First-principles data

| crystal | symmetry | case | method | remark | electron work function [eV] | lab value |
|---|---|---|---|---|---|---|
| monoclinic yttrium scandium indium nitride (Y2Sc2InN5) | No. 12 | (1 0 0) surface plane, slab thickness = 19.1 Å | r2SCAN meta-GGA | - | 3.32 | - |
| (1 1 0) tetragonal ordered Hf0.4Zr0.2Ti0.4N surface | No. 139 | slab thickness = 8.8 Å | GGA-PBEsol | - | 2.32 | - |
| manganese iron boride (MnFeB2) | - | (100) slab, thickness t ≈ 7 Å (ordered-cell indices), V substitution at the outermost Fe sites | r2SCAN meta-GGA | doubtful | 4.43 | - |
| Ag (metallic silver) | - | (1 1 1) surface plane, slab thickness = 11.7 Å | GGA-PBE | - | 4.53 | work function = 4.6 eV (single crystal, (111) face, UPS secondary electron cutoff) |
| (0 0 1) monoclinic intermetallic PtNi3 surface | No. 12 | slab thickness = 8.5 Å | DFT-LDA | - | 5.37 | - |
| BiSbSeTe2 | - | Zn substituting for Sb in a sheet, 25% Zn | r²SCAN+D3(BJ) | doubtful | 5.55 | - |
| (11-20) hexagonal ordered Ta0.5Nb0.5C surface | No. 187 | slab thickness = 7.4 Å | GGA-PBE | - | 4.07 | - |
| intermetallic AlCu | - | (11-20) slab, approx. thickness: 8 Å, orientation: {110} (parent cubic basis), substitution: Pt for outermost Cu | GGA-PBE | - | 4.61 | - |
| W (wolfram) | - | (1 1 1) surface plane, slab thickness = 7.4 Å | RPBE | - | 4.12 | work function = 4.45 eV (bcc, (111) face, mean of 11 values) |
| ordered HfTe1.5S1.5 | - | Se_Te center (site 3 of 3) in a sheet, +1% in-plane biaxial strain, 1 in 12 substituted | r2SCAN meta-GGA | - | 4.84 | - |
| FeMoSi2 | P21 | (100) surface, 9.3 Å film | GGA-PBEsol | - | 3.94 | - |
| WN | P63mc | (10-10) surface, 5.0 Å film | r²SCAN+rVV10 | - | 4.99 | WN (phase not stated): work function = 5 eV |